Q: What does LAK give for HfZrVSe6 [P3m1] (remark: doubtful: it includes the strain energy of another functional's geometry)?
A: The ΔHf is -0.8 eV per atom.

Task: estimate the TM result for TiTaWCo [F-43m].
Answer: ΔHf -0.1 eV per atom

Task: estimate the PBEsol result for trigonal La2NOCl [#156].
Answer: ΔHf -2.5 eV per atom

Task: estimate the GAM result for Ge7Se6Te [C2/m].
Answer: ΔHf -0.1 eV per atom

Q: What does PET-OMat-S (machine-learned potential) give for trigonal K2PuCl6 [#164]?
A: The ΔHf is -2.1 eV per atom.

Task: estimate the PBEsol result for orthorhombic Mn5Co [#47].
Answer: ΔHf 0.0 eV per atom

Task: estimate the rVV10 result for monoclinic HfTiSe4 [#5].
Answer: ΔHf -1.2 eV per atom

Q: What does TPSS give for monoclinic SnSi5 [#13] (remark: doubtful: it includes the strain energy of another functional's geometry)?
A: The ΔHf is 0.1 eV per atom.

Q: What does BLYP give for orthorhombic Ga4AlB3Sb8 [#25] (remark: doubtful: it includes the strain energy of another functional's geometry)?
A: The ΔHf is 0.1 eV per atom.

Q: What does PET-OMat-S (machine-learned potential) give for tetragonal V2Pb [#139]?
A: The ΔHf is 0.3 eV per atom.

Task: estimate the HSE06+D3(BJ) result for TaSn2SSe5 [P3m1] (remark: doubtful: it includes the strain energy of another functional's geometry).
Answer: ΔHf -0.6 eV per atom

Q: What does RPA@r2SCAN give for SrNiPdSi [P-6m2]?
A: The ΔHf is -0.5 eV per atom.